First-principles data

crystal & space group & system & functional & mean atomic volume [Å³/atom] \\
\hline
tetragonal zirconium titanium tin selenide (ZrTiSn$_{2}$Se$_{2}$) & P4mm, #99 & - & r2SCAN & 21 \\
monoclinic cadmium mercury zinc telluride (Cd$_{3}$Hg$_{2}$ZnTe$_{6}$) & Cm, #8 & ε$_{biax}$ = -3% in the (001) plane & Stillinger-Weber (force field) & 32 \\